crystal, case, method, remark, optical (vertical) transition level ε_opt(+1→0) with respect to the valence band maximum of amorphous InGaZn4O7 [eV], Franck-Condon shift in the final state of the +1 → 0 charge transition [eV], optical (vertical) transition level ε_opt(0→+1) with respect to the valence band maximum of amorphous InGaZn4O7 [eV], Franck-Condon shift in the final state of the 0 → +1 charge transition [eV], mass-weighted structural difference between the equilibrium geometries in charge states +1 and 0 [amu^½ Å]
missing O atom near the interface of amorphous HfO2 with amorphous InGaZn4O7, "distance to interface 1 = 5.5 Å, in a-InGaZn4O7, nearest neighbors 1 × In, 3 × Zn", HSE06, one site in one model; a metastable level; the glass itself may hold the carrier; not converged with the cell's size; this method missed its lab check; includes rebonding, 3.13, 0.99, 0.63, 1.51, 18.6